Calculated properties

Formula	Case	Theory	Remark	Maximum stable charge state [e]	q_min (lowest stable charge state) [e]
zeta-Nb2O5	Se_O, on the 8f site with 2 Nb neighbours at a mean 1.94 Å	DFT-HSE06	a further charge may be stable	6	0.00